Calculated properties

Formula  Symmetry  Method  Cell volume per atom [Å³/atom]
Ta3W2Co  Cmmm  PET-OMat-S (machine-learned potential)  16.3